Calculated properties

orthorhombic Hf0.5Zr0.5O2 (Pbcn, nonpolar) doped with 6.25 cation% La and 3.12 anion% H, stress-free, one quasi-random Hf15Zr15La2O62H2 cell
functional: r²SCAN+rVV10
remark: not checked against measurements
shortest axis of the pseudocubic unit cell: 5.031 angstrom
intermediate pseudo-cubic cell parameter: 5.192 angstrom
largest of the three pseudocubic cell lengths: 5.624 angstrom

amorphous InGaO_x (In/Ga = 1/1), O atom (bonded to 1 In and 2 Ga at 1.83 to 2.20 Å), defect-free, quenched sample 8
functional: r²SCAN with semicore states
remark: such values missed their lab check; a learned potential made the glass
oxygen-17 quadrupolar coupling C_Q: 4.76 MHz